Calculated properties

Task: estimate the r2SCAN+rVV10 result for ZrO2:Al,H (P21/c monoclinic) with 6.25% cation-site Al and 3.12% anion-site H (fully relaxed, single Zr30Al2O62H2 SQS).
Answer: average Z*_Born(Al) 3.40 e, average Z*_Born(Zr) 5.24 e, average Z*_Born(O) -2.62 e and average Z*_Born(H) -0.88 e